| Compound | Case | Functional | Remark | Isotropic ²⁹Si hyperfine parameter A$_{iso}$ [MHz] | A$_{dip}$(²⁹Si) (A∥ = A$_{iso}$ + 2A_dip) [MHz] |
|---|---|---|---|---|---|
| Si | zinc–zinc complex (ZnSi–ZnSi), charge -1, spin 1/2, about C2h symmetry, nucleus: Si with 4 Si at 2.34 to 2.36 Å, 3.8 Å from the atom with the most spin, mean of 4 alike | PBEsol on HSE06 geometries | probably depends on the cell's size; the isotropic part lacks core polarization | -3.46 | -1.68 |